formula & symmetry & theory & enthalpy of formation [eV/atom] \\
\hline
LuSiGeNbO8 & I-4m2, tetragonal & SevenNet-l3i5 (machine-learned potential) & -2.6 \\
LiMn2AsO6 & Cmm2, orthorhombic & PBE+U & -1.6 \\